Computed values

formula & space group & system & experiment & functional & result \\
\hline
SiGeO4 & Cmmm & - & - & GGA-PBEsol & min. optical phonon freq. at Γ (imag. as negative) 140.1 cm^-1 \\
Ge3Si5 & Amm2 & -2.4% uniaxial strain along [010] & - & DFT-LDA & min. optical phonon freq. at Γ (imag. as negative) 71.87 cm^-1 \\
CdIMgP & No. 156 & +1% biaxial strain in the (0001) plane & - & PBE+D3(BJ) & min. optical phonon freq. at Γ (imag. as negative) 33.76 cm^-1 \\
MgCdS2 & I-42d & - & - & GGA-PBEsol & min. optical phonon freq. at Γ (imag. as negative) 63.18 cm^-1; average electronic part of the relative permittivity 5.009; long-wavelength index of refraction (isotropic average) 2.238; linear birefringence (e-ray index minus o-ray index) 0.002 \\
anti-Ruddlesden-Popper OSb$_{2}$Sr$_{4}$ & - & - & - & GGA-PBEsol & min. optical phonon freq. at Γ (imag. as negative) -39.22 cm^-1 \\
N$_{6}$Ta$_{5}$V & No. 8 & - & - & PET-OMAD-S (machine-learned potential) & min. optical phonon freq. at Γ (imag. as negative) 153.5 cm^-1 \\
Na2Li2SSe & R3m & - & - & GGA-PBE & min. optical phonon freq. at Γ (imag. as negative) 83.20 cm^-1 \\
CdZn3Se3Te & Pmm2 & - & - & PET-OMAD-S+D3(BJ) (machine-learned potential) & min. optical phonon freq. at Γ (imag. as negative) 42.61 cm^-1 \\
ordered W$_{0.5}$Mo$_{0.5}$S$_{2}$ & - & free-standing 2D crystal & - & r²SCAN+SOC & min. optical phonon freq. at Γ (imag. as negative) 145.9 cm^-1 \\
CuLaOTe & No. 129 & - & - & GGA-PBEsol & min. optical phonon freq. at Γ (imag. as negative) 23.79 cm^-1 \\
ordered CdSe$_{0.5}$Te$_{0.5}$ & No. 160 & - & - & r²SCAN & min. optical phonon freq. at Γ (imag. as negative) 30.82 cm^-1 \\
ordered In$_{0.5}$Al$_{0.5}$P$_{0.5}$As$_{0.5}$ & No. 156 & on the lattice of InGaPAs & - & GGA-PBEsol & min. optical phonon freq. at Γ (imag. as negative) 57.10 cm^-1 \\
ordered Si$_{0.5}$Ge$_{0.25}$Sn$_{0.25}$ & No. 115 & +2.4% biaxial strain in the (001) plane & - & GGA-PBE & min. optical phonon freq. at Γ (imag. as negative) 81.84 cm^-1 \\
Li$_{6}$S$_{4}$Zn & No. 186 & - & - & GGA-PBEsol & min. optical phonon freq. at Γ (imag. as negative) 81.58 cm^-1 \\
hexagonal WC & P-6m2 & - & - & PET-OMAD-S (machine-learned potential) & min. optical phonon freq. at Γ (imag. as negative) 626.7 cm^-1 \\
Ga$_{5}$N$_{6}$Sc & No. 8 & - & - & GFN1-xTB (tight binding) & min. optical phonon freq. at Γ (imag. as negative) 71.46 cm^-1 \\
Al$_{2}$BN$_{3}$ & No. 156 & - & - & r²SCAN & min. optical phonon freq. at Γ (imag. as negative) 127.9 cm^-1; average electronic part of the relative permittivity 4.483; long-wavelength index of refraction (isotropic average) 2.117; linear birefringence (e-ray index minus o-ray index) -0.034 \\
CaO$_{4}$S & No. 216 & -1% uniaxial strain along [111] & unstrained CaO4S (anhydrite, Cmcm): electronic permittivity = 2.5 (polycrystal, at optical frequencies), refractive index = 1.575 (at 589 nm, single listed index), size of the birefringence = 0.045 (at 589 nm) & r²SCAN & min. optical phonon freq. at Γ (imag. as negative) -28.72 cm^-1; average electronic part of the relative permittivity 1.777; long-wavelength index of refraction (isotropic average) 1.333; linear birefringence (e-ray index minus o-ray index) -0.001 \\
Co4InZn & P-6m2 & - & - & PET-OMat-S (machine-learned potential) & min. optical phonon freq. at Γ (imag. as negative) -109.7 cm^-1 \\
ordered Zr$_{0.25}$Ti$_{0.75}$Si & No. 25 & - & - & PET-OMat-S (machine-learned potential) & min. optical phonon freq. at Γ (imag. as negative) 60.96 cm^-1 \\
rock-salt SrTe & No. 225 & +2.4% uniaxial strain along [001], other dimensions held & unstrained SrTe (Fm-3m): refractive index = 2.46 (at 535 nm) & GGA-PBE & min. optical phonon freq. at Γ (imag. as negative) 90.59 cm^-1; average electronic part of the relative permittivity 5.873; long-wavelength index of refraction (isotropic average) 2.424; linear birefringence (e-ray index minus o-ray index) -0.013 \\
GeSi3 & P-4m2 & -3% biaxial strain in the (100) plane & - & GFN1-xTB (tight binding) & min. optical phonon freq. at Γ (imag. as negative) 87.19 cm^-1 \\
ordered Ta$_{0.5}$Nb$_{0.5}$Sb & No. 44 & - & - & MACE-MPA-0+D3(BJ) (machine-learned potential) & min. optical phonon freq. at Γ (imag. as negative) 104.7 cm^-1 \\
2H-Se$_{2}$W & - & -1.2% uniaxial strain along [0001] & - & GFN1-xTB (tight binding) & min. optical phonon freq. at Γ (imag. as negative) 26.36 cm^-1 \\